We ran r²SCAN ΔSCF on a Ga atom (with a share of the trapped electrons; neighbours O at 1.87, 1.91 and 1.96 Å; nearest metal Zn at 2.48 Å; 4.16 Å from the defect) at interstitial H (charge -1; as a hydroxyl; nearest metals Zn at 2.4 Å, Zn at 2.5 Å, Zn at 2.5 Å, Zn at 2.6 Å and Ga at 2.8 Å) in Ga-Zn-O in the amorphous phase (Ga:Zn at. ratio 1:5) (remark: not checked against measurements; a learned potential made the glass; metals trap two of the electrons, and in HSE06 such forms are almost never as stable as charge +1; includes a lasting rearrangement of the glass; without the cell's charged background, about 0.2 eV higher per unit of positive charge) and found that its Ga 2p chemical shift in binding energy, referenced to the average of all Ga sites in the defect-free film is -0.30 eV.

When an O atom (bonded to 4 Zn; 3.93 Å from the defect) at interstitial H (charge -1; as H on metal; nearest metals Ga at 1.6 Å, Zn at 1.7 Å, Zn at 2.8 Å, Ga at 3.1 Å and Zn at 3.4 Å) in Ga-Zn-O in the amorphous phase (Ga:Zn at. ratio 1:2) is calculated with HSE06 on r²SCAN geometries (remark: such values missed their lab check; a learned potential made the glass; usually not the lowest form at this charge; includes a lasting rearrangement of the glass), the ¹⁷O QCC (C_Q) is -1.37 MHz.

We ran LAK + Landauer transport on Si segregated to the (21-31) twin boundary in hexagonal close-packed Ru (dopant on Ru site, 3.21 dopant atoms/nm²) (remark: the same calculation in r2SCAN missed its lab check on pure metals' clean boundaries; the solute changed the boundary's structure; may not be converged) and found that its solute-induced increase in specific grain boundary resistance is 0.215 fΩ m², its specific resistance (resistance × area) is 0.994 fΩ m², its average electron reflection coefficient is 60.1 % and its Landauer–Büttiker conductance per unit area is 0.6051 ×10¹⁵ S/m².

When CO adsorbed on Al/Ir-terminated IrAl(110) precovered with 4.9 I per nm² (1.02 nm² cell) is calculated with rev-vdW-DF2 (remark: this method missed its lab check on clean surfaces), the adsorbate binding energy (negative = attractive) is -1.91 eV and the adsorption energy penalty vs. the clean surface (positive = weaker binding) is 0.28 eV.

When an O atom (bonded to C, and to La of the surface; accepting an H bond from O) of intact adsorbed acetylacetone (enol) on bare hexagonal La2O3(0001) (coverage 0.83 per nm²) is calculated with r²SCAN ΔSCF on r²SCAN+rVV10 geometries (remark: not checked against measurements; at best metastable, as a reacted form is lower), the initial-state part of the O 1s shift (relative to O bonded to C in gaseous Hacac) is -0.54 eV.

When a pair made of Ga-site Be and Ga-site Si in monoclinic Ga2O3 (charge +1, spin 1/2, on the Ga site with 4 O at a mean 1.84 Å and the Ga site with 4 O at a mean 1.84 Å, about Cs symmetry, nucleus: Si with 4 O at 1.64 to 1.65 Å, part of the defect, 3.22 Å from the atom with the most spin) is calculated with HSE06, the atomic spin population (Voronoi partitioning) is -0.001 electrons.

We ran r²SCAN on Ir on Ga's site in zinc-blende GaAs (space group F-43m) (net spin 1 μB at charge +1 and 2 μB at charge 0) (remark: the spin is unsure) and found that its ΔQ (+1/0) is 2.23 amu^½ Å and its maximum ionic displacement between the +1 and 0 charge states is 0.09 Å.

When the aqueous cleavage of the Hf-N bond of Hf(NH2)3-NHHf(NH2)3 (a cluster model of a nitrogen-rich nitride of Hf) by HF2⁻ (microsolvated by 3 extra waters, 1 mol/L etchant, metal binds the entering ligand first) is calculated with ωB97M-V/C-PCM//B3LYP-D4 (remark: this method missed its lab check; the change with temperature is unreliable; the metal has fewer neighbors than in many solids, so may react far more easily than its film; the metal may hold too few waters; ωB97M-V's barriers on metals are below measured ones; forms with a further bridge, which can be much lower, were left out), the log10 of the per-bond transition state theory rate in s⁻¹ at 80 °C in 1 M etchant is 5.1.

When an ordered monolayer of the sulfonic acid C4H10O3S (R-SO3H → RSO3* + H*, R = butyl, H* on a surface anion) on adsorbate-free rutile-type TiO2(110) is calculated with BEEF-vdW on rev-vdW-DF2 geometries (remark: not checked against measurements; sensitive to the slab's thickness; a small difference, which magnifies errors; at one density or more, not every molecule is bonded to the surface; at one density or more, protons moved, so the layer isn't quite the equation's product), the reaction energy per additional molecule as coverage goes from 3.49 to 5.23 nm⁻² (negative if favourable) is -0.4 eV.

We ran PBEsol ΔSCF on r²SCAN+rVV10 geometries on a Cl atom (in Cl4Mo; bonded to Mo, and to Ag of the surface; one of 3 alike) of the adsorbed product of the step MoCl5 → MoCl4* + Cl* on adsorbate-free Ag (111) facet (adsorption density 0.87 nm⁻²) (remark: its lab check passed, but had no case like this; may be in another magnetic state; the product may have lower forms) and found that its Cl 2p3/2 core-level binding energy relative to E_F (calibrated against one experimental peak) is 197.32 eV.

We ran r²SCAN+rVV10//rev-vdW-DF2 on Si3H8 adsorbed on Ru/Si-terminated CsCl-type RuSi(110) precovered with 6.2 CO per nm² (lateral cell area: 0.97 nm²) (remark: the same calculation in rev-vdW-DF2 missed its lab check on clean surfaces; it may split as it lands; an adsorbate has partly split) and found that its adsorption energy penalty vs. the clean surface (positive = weaker binding) is 2.83 eV.

When an O atom (neighbours Ga at 1.82 Å (which has 4 O), Zn at 1.95 Å (4 O), Ga at 1.98 Å (5 O)) in non-crystalline In–Ga–Zn oxide with [In]:[Ga]:[Zn] = 3:2:1 (melt-quench model no. 6, without defects) is calculated with LAK ΔSCF on r²SCAN geometries (remark: not checked against measurements; a learned potential made the glass), the O 1s chemical shift in binding energy, referenced to the average of all O sites in the defect-free film is 0.20 eV.

When an interstitial O atom near the interface of Al2SiO5 with GaN(0001) (3.1 Å into the amorphous Al2SiO5 from interface 2, the N face, (000-1), of GaN against Al2SiO5, bonded to 1 Al + 1 O at charge +1, bonded to 1 Al + 1 Si at charge -2) is calculated with HSE06 (remark: one site in one model; this method missed its lab check), the isotropic HFCC (17O) of the atom with the largest spin population, charge state +1 is -65.8 MHz.

When Br on O's site in bixbyite In2O3 (space group Ia-3) (net spin 0 μB at charge +3 and 1 μB at charge +2) is calculated with HSE06 (remark: the host also self-traps holes; from an extrapolated curve; such barriers missed their lab check, and real ones can be far lower), the Marcus barrier for valence-band hole capture by the +2 charge state is 0.31 eV.

We ran r²SCAN-D4//ωB97X-D3(BJ) on the reactant complex of the gas-phase ligand exchange RhF6 + In(CH3)3 → Rh(CH3)F5 + In(CH3)2F (quartet) (remark: not checked against measurements) and found that its H(298 K) − ΣH(free reactants, 298 K) is -275.1 kJ mol⁻¹.

When a surface Mg atom (bonded to H and 5 O; level with the adsorbate-free surface's top heavy atom) beside intact adsorbed SiH2(NEt2)2 on clean (100) surface of MgO (adsorption density 0.57 nm⁻²) is calculated with r²SCAN on r²SCAN+rVV10 geometries, the ground-state Bader charge of Mg is 1.67 e and the Mg Bader charge (core-hole state, incl. hole charge) is 2.25 e.